Calculated properties

pristine (10-10) facet of β-phase Si3N4, Zr atom (in Cl2Zr; bonded to 2 Cl, and to 3 N of the surface) of reacted ZrCl4 (split into Cl2Zr (on N and Si) and 2 × Cl (on Si)), coverage 0.76 × 10¹⁴ cm⁻²; r2SCAN+rVV10 (remark: other products may be lower); smallest bond length d(Zr–Cl): 2.34 Å; largest bond length d(Zr–Cl): 2.81 Å; min. Zr-N bond length (to surface): 2.01 Å; longest adsorbate–surface Zr–N bond: 2.43 Å; height relative to the topmost heavy atom of the surface before adsorption: 1.4 Å
amorphous gallium zinc oxide with an atomic Ga:Zn ratio of 1:1, Ga atom (bonded to 4 O; 2.93 Å from the defect) at an O vacancy (charge 0; the missing O was bonded to 2 Ga and 1 Zn; nearest metals Ga at 1.7 Å, Zn at 1.9 Å, Ga at 2.9 Å, Ga at 3.0 Å and Ga at 3.6 Å); r2SCAN meta-GGA (remark: not checked against measurements; a learned potential made the glass; includes a lasting rearrangement of the glass; with the core hole its sign may differ); Ga 1s XPS binding energy shift (initial-state approximation) referenced to the mean of all Ga sites in the defect-free film: 0.49 eV; ΔEB(Ga 1s, initial state) with respect to the same site in the defect-free cell: 0.07 eV
surface Al(C2H5)3 splitting into Al(C2H5)2 and C2H5, all adsorbed, on Al/Co-terminated CoAl(110) precovered with 4.4 Cl per nm², slab cell with a surface area of 0.91 nm²; harmonic transition-state theory on RPBE//rev-vdW-DF2 (remark: the layer rearranges into a higher form than its reference, and a lower one may exist; an adsorbed state may be short-lived; it may split as it lands; the saddle has no imaginary mode on a rigid slab; may be too fast, as any rise to the separated fragments isn't counted; the reactant is unbound in this method, so this means little); lg(k_fwd/s⁻¹) at 200 °C: 9.9; lg(k_fwd/s⁻¹) at 300 °C: 10.3; lg(k_fwd/s⁻¹) at 400 °C: 10.6
reaction Ir(cod)(Cp)* → Ir(cyclo[CCH2CH2CHCHCH2CH2CH])(Cp)* + H* on Ir(211) precovered with 7.7 CO per nm², 1.82 nm² cell, cod: 1,5-cyclooctadiene; r2SCAN+rVV10//rev-vdW-DF2 (remark: the same calculation in rev-vdW-DF2 missed its lab check on clean surfaces' barriers; the clean surface was searched harder than the layer; it binds differently on the clean surface); transition-state energy relative to that on the clean surface, both referenced to the gas phase: 2.03 eV
α-cristobalite SiO2(101) at a hydroxyl coverage of 4.9 nm⁻² (one OH per silanol Si), reaction O-SiHCl2* + NH3 → O-SiCl2(NH2)* + H2 (co-reactant's ligand exchange; following O-H* + SiHCl3 → O-SiHCl2* + HCl; the grafted Si is bonded to one O of the surface), A_cell = 1.63 nm²; rev-vdW-DF2//r2SCAN+rVV10 (remark: r2SCAN+rVV10 missed its lab check on barriers); barrier height ΔE‡ referenced to the adsorbed reactant state: 1.36 eV; transition state energy ETS referenced to the non-interacting reactants: 0.69 eV; back-reaction barrier from the surface-bound products: 1.50 eV
clean θ-TaN(0001) slab terminated in Ta, ordered monolayer of the phosphonic acid C10H6F17O3P (R-PO(OH)2 → RPO3H* + ½ H2, R = 1H,1H,2H,2H-perfluorodecyl); r2SCAN+rVV10 on rev-vdW-DF2 geometries (remark: this kind of calculation missed its lab check; at one density or more, a head's P has sunk onto the metal, so it's no plain phosphonate; at one density or more, a packing that reacted further is lower, so the layer may not last; at one density or more, a proton has passed between the heads, so the equation gives their average form); grafting density σ with minimum energy per molecule (σ = 2.69, 3.36 or 3.84): 3.84 molecules/nm²
Zr_Ge-doped rutile-type GeO2 (P42/mnm) at 2.08% Ge-site occupancy (7.5×10^20 cm^-3), periodically doped with neutral impurities, r2SCAN cell parameters from before doping, excluding SOC; LAK on r2SCAN geometries (remark: not checked against measurements); folding-corrected conduction band slope dE/dk relative to the undoped band's, at the energy one electron per dopant would fill up to: 0.98; retained spectral weight (unfolded conduction band, at the level for 1 electron/dopant): 96 %; proportion of conduction-band wavefunction weight on Zr sites at EF assuming one electron per dopant: 0.3 %; projection of the pristine host conduction band onto the atom the dopant replaces, at the Fermi energy assuming one electron per dopant: 1.2 %
one N atom on free-standing monolayer 1H-WS2 with one S vacancy in the upper face; transition-state theory on r2SCAN+rVV10 (remark: not checked against measurements; a lower path may be missing; the atom probably desorbs more easily than it passes; rough, by a factor of ten or more; no tunnelling); log10 of the penetration rate constant in s⁻¹ from the landing site when arriving from above, 25 °C: -113.3; log10 of the prefactor for crossing the barrier through the sheet in s⁻¹ (from where it lands from above, 25 °C): 13.4; log10 of the penetration rate constant in s⁻¹ from the landing site when arriving from above, 400 °C: -42.8; log10 of the prefactor for crossing the barrier through the sheet in s⁻¹ (from where it lands from above, 400 °C): 13.3
α-quartz GeO2, P-N pair (PGe–NO), charge state 0, C1 symmetry; RPBE at r2SCAN's lattice; P–N bond length at the defect: 1.559 Å
amorphous In-Ga-Zn oxide (In:Ga:Zn = 5:1:6), O atom (neighbours Zn at 2.00 Å (which has 4 O), In at 2.11 Å (5 O), In at 2.17 Å (5 O), In at 2.26 Å (4 O); 2.55 Å from the defect) at an O vacancy with one H 2.4 Å away (charge 0; as H on metal; the missing O was bonded to 2 In and 2 Zn; the metals nearest to the vacant site are In at 1.8 Å, In at 2.0 Å, In at 2.5 Å, Zn at 2.5 Å and Zn at 2.8 Å); r2SCAN meta-GGA (remark: a learned potential made the glass; it may ionize in a larger cell; this form is never the stable one in HSE06); s contribution to the local spin moment in the PAW sphere: 0.004 electrons; p-projected spin density integrated over the atomic PAW sphere: 0.043 electrons
gaseous ZrCl4(SMe2), name: tetrachloro(dimethyl sulfide)zirconium; binary-encounter-Bethe (BEB) theory on G0W0 levels//ωB97X-D3(BJ) (remark: not checked against measurements); electron-impact TICS at 12 eV: 0.515 Å²; electron-impact TICS at 15 eV: 4.18 Å²; electron-impact TICS at 20 eV: 11.0 Å²; electron-impact TICS at 30 eV: 20.1 Å²; electron-impact TICS at 50 eV: 26.9 Å²; electron-impact TICS at 70 eV: 28.0 Å²
threefold-coordinated Si atom with one dangling bond and three N neighbours, near the interface between Si3N4 and the polar faces of Al0.25Ga0.75N, 1.0 Å into the amorphous Si3N4 from interface 2, the N face, (000-1), of Al0.25Ga0.75N against Si3N4, total charge 0, reaction: Si-H + H2O → Si-OH + H2; RPBE + transition-state theory with a kT/h prefactor (remark: one path at one site in one model; not checked against measurements); log₁₀ of the forward reaction rate (s⁻¹) including zero-point energy at 125 °C: -5.1; log₁₀ of the forward reaction rate (s⁻¹) including zero-point energy at 400 °C: 2.5; log10 of the backward rate constant in s⁻¹, including ZPE correction, at 125 °C: -3.2; log10 of the backward rate constant in s⁻¹, including ZPE correction, at 400 °C: 3.6
bare (111)-oriented aluminum surface, Cl atom (in BCl2; bonded to B) of the adsorbed product of the step BCl3 → BCl2* + Cl*, coverage 0.91 × 10¹⁴ cm⁻²; r2SCAN+rVV10 (remark: the product may have lower forms); length of the Cl–B bond: 1.80 Å; height relative to the topmost heavy atom of the surface before adsorption: 3.0 Å
cubic BeSe (beryllium selenide) (space group F-43m), under [111] uniaxial tensile stress; r2SCAN meta-GGA; ΔV/V0 at 1% tensile strain: 0.7 %; ΔV/V0 at 2.5% tensile strain: 1.7 %; ΔV/V0 at 5% tensile strain: 3.6 %; ΔV/V0 at 7.5% tensile strain: 5.4 %; ΔV/V0 at 10% tensile strain: 7.5 %; ΔV/V0 at 12.5% tensile strain: 9.6 %
perfect-lattice fcc Cu, strained along the (11-1) normal at 0 K, transverse cell clamped, shear-free, in the smallest cell so no slip can occur; RPBE (remark: not checked against measurements); ideal strength in tension, taken as the highest normal stress: 18.8 GPa
SiH3Cl* → SiH2Cl* + H* on CsCl-type RuSi(110), Ru/Si termination, 2.1 C(CH2)3 per nm² precoverage, 0.97 nm² cell, tmm: trimethylenemethane; optB88-vdW//rev-vdW-DF2 (remark: the same calculation in rev-vdW-DF2 missed its lab check on clean surfaces' barriers); activation barrier for the back reaction starting from separately adsorbed products: 0.46 eV; apparent activation energy relative to the gas-phase reactant: -1.32 eV
orthorhombic Ni2Si (nickel silicide) (space group Pnma), interstitial Br (Br_i), Br kicks out one Si and occupies its site, Br2 partial pressure of 1 bar, neglecting compound formation; r2SCAN+rVV10 on rescaled r2SCAN geometries (remark: not checked against measurements; the whole cell distorts with the interstitial, so it may depend much on the cell's size; the small cell strains the interstitial, raising its energy); log10 of the equilibrium concentration of dissolved Br in atoms per host atom at 100 °C: -106.4; log10 of the equilibrium concentration of dissolved Br in atoms per host atom at 400 °C: -61.0; log10 of the equilibrium concentration of dissolved Br in atoms per host atom at 800 °C: -39.9
germanium ad-atom on a single freestanding sheet of 2H-phase MoSe2; HSE06 hybrid DFT (remark: such sites, shapes and spins missed their lab check); h_Ge above the outer atomic plane (q = +1): 1.94 Å; Bader charge on Ge (q = +1): 0.60 e; net spin magnetic moment (q = 0): 2 Bohr magnetons; minimum Ge–Se distance for defect charge 0: 2.45 Å; h_Ge above the outer atomic plane (q = 0): 2.43 Å; Bader charge on Ge (q = 0): 0.19 e
wurtzite GaN with Zn on 8.33% of the cation sites and Si on 8.33% of the cation sites, (0001) film at +2% biaxial strain, one quasi-random Ga40Zn4Si4N48 cell, lowest unconstrained path found for polarization reversal in 48 formula units; HSE06 on r2SCAN+rVV10 geometries; computed VBM–CBM gap (at the transition state): 2.73 eV
cubic Nb (space group Im-3m), Bi_Nb at the 1/2⟨111⟩ edge dislocation, b = 1/2⟨111⟩, line direction ⟨112⟩, slip plane (110), defect spacing of 8.0 Å along the line; r2SCAN on PBEsol geometries (remark: this method missed its lab check in other metals); defect–dislocation binding energy, positive for attraction: 0.21 eV
amorphous indium zinc oxide with an atomic In:Zn ratio of 5:1, O atom (neighbours In at 2.05 Å (which has 5 O), In at 2.11 Å (6 O), In at 2.12 Å (6 O)), pristine structure from quench run 1, 1 eV line broadening, absolute energy scale set by the measured peak of ZnO; r2SCAN with half a core hole (remark: such values missed their lab check; a learned potential made the glass); oxygen K-edge XAS onset (0.25 Mb cross-section threshold): 531.30 eV; intensity-weighted mean energy of the O K-edge absorption (528–548 eV): 538.28 eV; O K-edge XAS peak position (1st of 2 peaks): 533.9 eV; absorption peak position E_peak at the O K edge (peak 2 of 2): 538.6 eV
amorphous gallium zinc oxide with an atomic Ga:Zn ratio of 2:1, O atom (bonded to 2 Ga and 1 Zn at 1.85 to 1.96 Å), sample 7, generated by quenching, no defect introduced; HSE06 on r2SCAN geometries (remark: such values missed their lab check; a learned potential made the glass); ¹⁷O quadrupolar coupling constant C_Q: 6.03 MHz
cubic C (space group Fd-3m), substitutional Y impurity (YC), charge +2, spin 3/2, about C3v symmetry, nucleus: C with 3 C at 1.48 to 1.51 Å and 1 Y at 2.00 Å, with the most spin, mean of 3 alike; HSE06 hybrid DFT (remark: the ground state is unsure); isotropic ¹³C hyperfine coupling constant: 40.0 MHz; ¹³C anisotropic hyperfine parameter b (A∥ = a + 2b): 23.1 MHz; Voronoi spin population of the atom: 0.570 electrons; atomic s spin population ρs (PAW sphere): 0.029 electrons; p-projected spin magnetization within the atom's PAW sphere: 0.373 electrons
La2Si2O7 glass, one He atom, at one cell's bottleneck, in a ring of 4 La and 4 O atoms, centred 1.65 Å from the nearest atom of the undisturbed glass, closest contact He to O 2.08 Å; r2SCAN on r2SCAN+rVV10 geometries (remark: not checked against measurements; a learned potential made the glass; bonds of the glass change); Ea for permeation (highest transition state on the easiest route through the glass vs. the free gas): 0.96 eV; migration energy Em (deepest site to the peak of the lowest-barrier path across the glass): 0.78 eV
GaP (gallium phosphide), Nb substitutional on Ga (NbGa); DD-RSH-CAM; no-phonon line energy for electron trapping by the defect in charge state +1: 1.74 eV; relaxation energy for electron capture in charge state +1: 0.15 eV; mean energy of the phonons coupled to electron capture by a center of charge +1: 34 meV; lower limit of the Huang-Rhys parameter for electron capture at q = +1: 4.5; classical activation energy for non-radiative electron capture by a centre of charge +1: 4.17 eV; luminescence peak if a centre of charge +1 captures an electron radiatively: 1.59 eV
gas-phase formation of IrCl(PF3)4 and H2 from IrH(PF3)4 and HCl by protonolysis; transition-state theory with Eckart tunneling on ωB97M-V//ωB97X-D3(BJ) (remark: this method missed its lab check on rates; a lower saddle may exist); log10 P_rxn (per collision, T = 100 °C, high-pressure limit): -29.5; log10 P_rxn (per collision, T = 200 °C, high-pressure limit): -24.0; log10 P_rxn (per collision, T = 300 °C, high-pressure limit): -20.5; log10 P_rxn (per collision, T = 400 °C, high-pressure limit): -17.9
a 4-atom Ag cluster on bare Ge(100), with buckled dimers (p(2×2)), lowest form found, unreacted with the surface; rev-vdW-DF2 (remark: the same calculation in r2SCAN+rVV10 missed its lab check; may include a change of the surface itself; an atom lies within the surface); energy cost of splitting off one atom as an isolated adatom: 0.35 eV
bare GaN(10-10), F atom (in F3S; bonded to S; F-S 1.67 Å) of reacted SF6 (split into F3S (on N), F (on N) and 2 × F (on Ga)), coverage 1.01 per nm²; r2SCAN+rVV10 (remark: other products may be lower); height relative to the topmost heavy atom of the surface before adsorption: 3.5 Å
clean strained Si(001)-(2×1), ε∥ = −1.5%, reaction Sn (second layer) + Si (top layer) → Sn (top layer) + Si (second layer) (direct exchange between the top two layers; the two bonded atoms swap places directly, with no adatom or vacancy to help), in-plane supercell area 2.29 nm²; RPBE//r2SCAN+rVV10 (remark: not checked against measurements; a bare dimer is flat rather than buckled in some state; a spin crossing wasn't calculated; a structure isn't fully relaxed; its electronic state is in doubt); ΔE‡ (largest minimum-to-saddle-point energy rise): 0.95 eV; backward barrier, largest climb from a minimum to a saddle: 1.49 eV
adsorbate-free GaAs(110), reaction H2S(g) → SH* + H* (dissociative adsorption; SH goes to the Ga atom and H to the As atom) at two top atoms that face each other across a trough (bare Ga and bare As), in-plane supercell area 1.35 nm²; rev-vdW-DF2//r2SCAN+rVV10 (remark: r2SCAN+rVV10 missed its lab check on barriers); forward reaction barrier from the adsorbed state: 0.30 eV; relative energy of the transition state (zero = separated reactants): -0.44 eV; reverse reaction barrier: 0.10 eV
a (111) superlattice of perovskite BaTiO3 and CaTiO3, 3 and 1 cation planes in turn, stress-free, space group P1, pseudocubic axes a ≤ b ≤ c; r2SCAN+rVV10 (remark: not checked against measurements; the cell is polar, so this may be a frozen ferroelectric's response); polarization estimated from nominal ionic charges: 29.8 μC/cm²
m-ZrO2, Si-Hf pair (SiZr–HfZr), charge -1, spin 1/2, about C1 symmetry, nucleus: Zr with 7 O at 2.03 to 2.31 Å, 2.93 Å from the atom with the most spin; PBEsol on HSE06 geometries (remark: the isotropic part lacks core polarization); Zr-91 spin-dipolar hyperfine constant A_dip (A∥ = A_iso + 2A_dip): -0.77 MHz